With DFT (PBEsol), we obtain for MgO3Si (R32, #155) an E_f of -2.72 eV atom⁻¹. When MgO3Si (phase not stated) is measured, the formation enthalpy is -369.89 kcal/mol, or -3.208 eV/atom (298.15 K).
With HSE06 hybrid DFT, we obtain for Ba3O6Tl2 (I4/mmm, #139) (remark: doubtful: it includes the strain energy of another functional's geometry) an E_f of -1.74 eV atom⁻¹.
Calculations on GePTa2 (Pc, #7) with r2SCAN meta-GGA yield an E_f of -0.51 eV atom⁻¹.
Calculations on KNaO (P4/nmm, #129) with DFT (PBEsol) yield an E_f of -1.15 eV atom⁻¹.
With r2SCAN meta-GGA, we obtain for AgBr4Cs5 (I4/mmm, #139) an E_f of -1.66 eV atom⁻¹.
Calculations on Al3B2N5 (R3m, #160) with DFT-LDA yield an E_f of -1.33 eV atom⁻¹.
Calculations on Zn5STe4 (R3m) with PET-MAD-S 1.6 (machine-learned potential) yield an E_f of -0.63 eV atom⁻¹.
Calculations on Ti2WPt (Fm-3m) with DFT-LDA yield an E_f of -0.55 eV atom⁻¹.
With PET-OMAD-S (machine-learned potential), we obtain for AlNaSe2 (I-42d, #122) an E_f of -1.00 eV atom⁻¹.
With DFT (PBEsol), we obtain for Al2CoLaPt2 (Cccm, #66) an E_f of -0.86 eV atom⁻¹.
Calculations on AuCs2F (R-3m, #166) with WC yield an E_f of -1.37 eV atom⁻¹.
Calculations on Hf3N4Ru (Cmmm, #65) with MACE-MPA-0 (machine-learned potential) yield an E_f of -1.27 eV atom⁻¹.
With HSE06 hybrid DFT, we obtain for Ge2Ni2PdPt (P4mm, #99) (remark: doubtful: it includes the strain energy of another functional's geometry) an E_f of -0.54 eV atom⁻¹.
With HSE06 hybrid DFT, we obtain for Al2BGaP4 (R3m, #160) an E_f of -0.41 eV atom⁻¹.
Calculations on CaMoSe4 (I41/a) with DFT (PBEsol) yield an E_f of -0.64 eV atom⁻¹.
Calculations on Sn2Ti6Zn (P-62m, #189) with DFT (PBEsol) yield an E_f of -0.27 eV atom⁻¹.